{"formula": "gaseous HfCpF3", "case": "name: (cyclopentadienyl)trifluorohafnium", "xc": "ωB97X-D3(BJ)", "smallest hafnium–carbon internuclear separation (central atom to ligand) [Å]": 2.494, "longest Hf–C distance from the central atom to a ligand [Å]": 2.502, "centre-to-ligand Hf–F distance [Å]": 1.921, "lowest value of ∠Cp_cent–Hf–F [degrees]": 113, "max ∠(Cp–Hf–F) [degrees]": 114, "∠F–Hf–F [degrees]": 105}
{"formula": "gaseous HfCp(NH2)3⁺", "case": "doublet, cation of: triamido(cyclopentadienyl)hafnium", "xc": "ωB97X-D3(BJ)", "smallest hafnium–carbon internuclear separation (central atom to ligand) [Å]": 2.474, "longest Hf–C distance from the central atom to a ligand [Å]": 2.484, "smallest hafnium–nitrogen internuclear separation (central atom to ligand) [Å]": 2.012, "longest Hf–N distance from the central atom to a ligand [Å]": 2.118, "angle between the Hf–Cp centroid vector and the Hf–N bond [degrees]": 118, "smallest N–Hf–N bond angle [degrees]": 77}